First-principles data

crystal & method & remark & result \\
\hline
nitrogen incorporated at one Si lattice site 2.5 Å beneath the Si-terminated (112) surface of MoSi$_{2}$ (tetragonal) & BEEF-vdW on rescaled rev-vdW-DF2 geometries & the same calculation in rev-vdW-DF2 missed its lab check on pure metals; metastable, as a structure with a displaced host atom lies lower & substitutional impurity formation energy (μ_N set by gaseous NH$_{3}$ minus 3/2 H$_{2}$, μ_Si by bulk solid Si) 2.93 eV; segregation energy ΔE$_{seg}$ referenced to a like site 4.4 Å beneath the surface (negative values favour this site) -1.18 eV \\
Sc in place of one Ir atom in the top plane of the Ir(111) surface & r²SCAN+rVV10 on rescaled rev-vdW-DF2 geometries & the same calculation in rev-vdW-DF2 missed its lab check on pure metals & substitution energy of Sc for Ir relative to bulk Sc and bulk Ir -2.99 eV; segregation energy ΔE$_{seg}$ referenced to a like site 4.4 Å beneath the surface (negative values favour this site) -0.75 eV \\